Calculated properties

| formula | symmetry | case | method | result |
|---|---|---|---|---|
| Ag2CuGa2 | I4mm | - | DFT-HSE06 | density of states within about 0.2 eV of the Fermi level 0.282 states/eV per atom |
| Sn6NO | R-3 | - | DFT-r2SCAN | density of states within about 0.2 eV of the Fermi level 0.518 states/eV per atom |
| Ca4AgSnN2 | Amm2 | +2.4% uniaxial strain along [001] | LAK | density of states within about 0.2 eV of the Fermi level 0.261 states/eV per atom |
| TiPdNi4 | F-43m | - | vdW-DF2 | density of states within about 0.2 eV of the Fermi level 1.162 states/eV per atom |
| SnTaS2Te2 | P3m1 | - | rev-vdW-DF2 | density of states within about 0.2 eV of the Fermi level 0.701 states/eV per atom |
| Sn2Pb5Si | Pmm2 | - | vdW-DF2 | density of states within about 0.2 eV of the Fermi level 0.325 states/eV per atom |
| La6In2N | Fm-3m | - | AM05 | density of states within about 0.2 eV of the Fermi level 0.918 states/eV per atom |
| YLuAu6 | Pmm2 | under uniaxial strain of -0.75% in the [001] direction | DFT-r2SCAN | density of states within about 0.2 eV of the Fermi level 0.320 states/eV per atom; energy relative to the unstrained cell 0.353 meV/atom; uniaxial stress, positive in tension -0.840 GPa |